Calculated properties

gaseous TeF2, name: tellurium difluoride by binary-encounter-Bethe (BEB) theory on G0W0 levels//ωB97X-D3(BJ) (remark: not checked against measurements) → electron energy E_max at peak ionization cross section 84 eV